| Crystal | Space group | Functional | Average Bader volume of Os [Å³] | Average Bader volume of O [Å³] |
|---|---|---|---|---|
| osmium tetroxide | #15 | r²SCAN+rVV10 | 11.9 | 15.5 |